Calculated properties

B1 NZr, Lu_Zr, 1 in 27 / HSE06 hybrid DFT / energy of substitution 0.00 eV
Co₂HfSi₂ [No. 139], Ag_Co, 1 in 10 / r2SCAN meta-GGA / energy of substitution 2.64 eV
monoclinic P₂W, Ag_W, 1 in 12 / r2SCAN+SOC (remark: doubtful: it includes the strain energy of another functional's geometry) / energy of substitution 3.38 eV
Mo4C3Si [Pmm2], Ga substituting for Si, 1 in 4 / r2SCAN meta-GGA / energy of substitution 1.51 eV
CoMg₄ [No. 87], Cd_Mg, 1 in 20 / AM05 (remark: doubtful: it includes the strain energy of another functional's geometry) / energy of substitution -0.16 eV
SnGe13 [P1], As substituting for Ge (site 12 of 13), 1 in 26 / r2SCAN meta-GGA / energy of substitution 0.63 eV
orpiment (As₂S₃) [No. 14], Cd_As (site 2 of 2), 1 in 16 / HSE06+D3(BJ) (remark: doubtful: it includes the strain energy of another functional's geometry) / energy of substitution 0.72 eV
H₆K₃Re [No. 225], Sr_K (6-fold site), 1 in 12 / r2SCAN meta-GGA (remark: doubtful: the cells may differ in a second way, such as a distortion that only some of them made, so their differences needn't come from the stated change) / energy of substitution -0.71 eV
CNTa₂ [No. 36], S_N, 1 in 8 / SevenNet-l3i5 (machine-learned potential) / energy of substitution 1.79 eV
Cd₂Se₄Sn [No. 121], Br_Se, 1 in 20 / r2SCAN meta-GGA / energy of substitution 0.17 eV
D88 Si₃Zr₅, As_Si, 1 in 12 / PET-OMat-S (machine-learned potential) / energy of substitution -0.60 eV
A-type O₃Y₂ [No. 164], Na_Y, 1 in 18 / MACE-MPA-0 (machine-learned potential) / energy of substitution 6.16 eV